Simulation summary

Task: estimate the r²SCAN+rVV10 result for the reaction Hf(NMe2)4 → C8H23HfN4* + H* (by C-H scission; Hf(NMe2)4 = tetrakis(dimethylamido)hafnium) at a full inhibitor layer of C6H6 (bound by C6H6 → C6H5* + ½ H2; 2.7 per nm²), less one molecule per cell, on clean (110) surface of tungsten (slab cell with a surface area of 1.48 nm²).
Answer: d_TS(C–H), reacting atoms 1.43 angstrom, d_TS(H–W), reacting atoms 1.82 angstrom and d_TS(C–W), reacting atoms 2.40 angstrom

Task: estimate the transition-state theory on rev-vdW-DF2//r²SCAN+rVV10 result for the reaction Zr-O-H* + Hf(NMe2)4 → Zr-O-Hf(NMe2)3* + HNMe2 (next cycle's ligand exchange; following O-H* + ZrCl4 → O-ZrCl3* + HCl and then O-ZrCl3* + H2O → O-ZrCl2(OH)* + HCl and then O-ZrCl2(OH)* + H2O → O-ZrCl(OH)2* + HCl and then O-ZrCl(OH)2* + H2O → O-Zr(OH)3* + HCl; the grafted Zr is bonded to one O and one OH of the surface) on α-cristobalite SiO2(101) with 4.9 single silanols per nm² (1.63 nm² cell) (remark: r2SCAN+rVV10 missed its lab check on barriers; a lower path may exist; the products lie above the transition state).
Answer: log k (base 10, s⁻¹) referenced to the adsorbed state, T = 100 °C 11.9, log k (base 10, s⁻¹) referenced to the adsorbed state, T = 200 °C 12.0, log k (base 10, s⁻¹) referenced to the adsorbed state, T = 300 °C 12.1 and log k (base 10, s⁻¹) referenced to the adsorbed state, T = 400 °C 12.2